Task: estimate the DFT (PBEsol) result for ordered Mg0.75Zn0.25Se (P-43m, #215) (remark: without LO-TO splitting).
Answer: highest-frequency Γ mode without LO–TO splitting 304 1/cm

Task: estimate the GW (G0W0@PBEsol) result for CaBe2As2 (P-3m1) (-2% uniaxial strain along [0001]).
Answer: calculated smallest direct gap 2.648 eV

Task: estimate the DFT (r2SCAN) result for BaSr2Sn3O6 (C2, #5) (-2.4% biaxial strain in the (001) plane).
Answer: longest center-to-vertex distance in the O coordination polyhedron 2.547 Å and perpendicular strain ε⊥ along the (001) normal 1.356 %

Task: estimate the PET-OMAD-S (machine-learned potential) result for ordered Hf0.8Zr0.2N (I4/m, #87) (+1.6% biaxial strain in the (001) plane).
Answer: volume per atom 11.8 Å3/atom